{"compound": "wurtzite GaN co-doped with Mg (8.33% of cation sites) and Nb (4.17% of cation sites)", "system": "zero stress, one Ga42Mg4Nb2N48 special quasirandom structure (SQS)", "method": "r2SCAN+rVV10", "remark": "not checked against measurements", "unit-cell edge length a [angstrom]": 3.204, "c [angstrom]": 5.191}
{"compound": "La-doped, O-deficient tetragonal HfO2 (P42/nmc) with La on 6.25% of cation sites and compensating vacancies on 1.56% of O sites", "system": "zero stress, one Hf30La2O63 special quasirandom structure (SQS)", "method": "r2SCAN+rVV10", "remark": "not checked against measurements; the tetragonal cell is distorted, and is tetragonal only on average", "shortest cell edge in the pseudocubic setting [angstrom]": 5.112, "intermediate axis length of the pseudocubic unit cell [angstrom]": 5.117, "largest of the three pseudocubic cell lengths [angstrom]": 5.151}
{"compound": "Sb-doped Si3Ge (P-4m2, 3.12% of Ge sites substituted, 3.8×10²⁰ cm⁻³)", "system": "ordered alloy, periodic dopants in charge state q = 0, undoped lattice parameters from r2SCAN, w/o SOC", "method": "TASK on r2SCAN geometries", "remark": "not checked against measurements", "number of free electrons per dopant atom": 1}
{"compound": "the reaction Ir(C2H4)(acac)* → Ir(acac)* + C2H4* on Ir(111)", "system": "acac: acetylacetonate", "method": "rev-vdW-DF2", "remark": "this method missed its lab check; the barrier may be too low, as DFT didn't follow the whole path", "forward activation barrier from the adsorbed reactant [eV]": 0.82}